an orthorhombic AlInN2 (010) [wurtzite (10-10)]/orthorhombic ZnGeN2 (120) stack, fit 3 was studied in r²SCAN+rVV10 with HSE06 band edges, where its valence offset (film less substrate) equals 0.141 eV and its conduction offset (film less substrate) equals -0.608 eV. a TiO2 (110) (P42/mnm)/hexagonal CdS (11-20) stack was studied in r²SCAN+rVV10 with HSE06 band edges, where its valence offset (film less substrate) equals -1.94 eV and its conduction offset (film less substrate) equals -0.760 eV. Within r²SCAN+rVV10 with HSE06 band edges, Pa-3 MgSe2(100) on Pa-3 ZnSe2(100) is found to have a valence offset (film less substrate) of -0.683 eV and a conduction offset (film less substrate) of 0.330 eV. a cubic LiCl (100)/cubic In2O3 (100) stack was studied in r²SCAN+rVV10 with HSE06 band edges, where its valence offset (film less substrate) equals 0.0366 eV and its conduction offset (film less substrate) equals 5.33 eV.